Calculated properties

formula  symmetry  system  experiment  functional  remark  result
rock-salt ZrN  Fm-3m  +0.75% shear strain between [110] and [001]  unstrained ZrN (fcc, Fm-3m): resistivity = 21 μΩ cm  DFT-PBEsol  -  bulk resistivity at room temperature 11.3 μΩ·cm
In2AlSb3  I-4m2  -  -  PET-OMAD-S (machine-learned potential)  -  volume per atom 32.6 A^3/atom
CdTe  -  (001)-plane biaxial strain: -1%  -  LAK  -  strain-induced change in total energy 1.054 meV per atom; average in-plane stress (tensile positive) -0.432 GPa
MoPdSi2  P4/mmm  -  -  DFT-PBE  -  density of electronic states g(E) within roughly 0.2 eV on either side of the Fermi level 0.562 states/eV per atom; mean magnitude of the group velocity on the Fermi surface 3.877 10⁵ m/s
B3PN2  Imm2  -  -  GFN1-xTB (tight binding)  -  me* 0.65 m_0
ordered Sc0.5In0.5N  P-4m2, #115  -  -  WC  -  me* 0.27 m_0
antifluorite Rb2Se  Fm-3m, #225  at 0.5 GPa  -  DFT-PBEsol  -  calculated band gap 1.86 eV
WMoSi4  P4/mmm  -  -  DFT-PBE  -  density of electronic states g(E) within roughly 0.2 eV on either side of the Fermi level 0.091 states/eV per atom
zinc-blende SiGe  F-43m  +0.5% biaxial strain in the (001) plane  -  DFT-PBE  -  me* 0.28 m_0
tetragonal PbTiO3  -  at 15 GPa  -  DFT-PBEsol  doubtful  me* 0.64 m_0
SrAuSb  P6_3/mmc, #194  -  -  PET-OMAD-S (machine-learned potential)  -  bulk modulus B0 53 GPa
LaAl3  P6_3/mmc, #194  -  -  DFT-PBEsol  -  calculated band gap 0.00 eV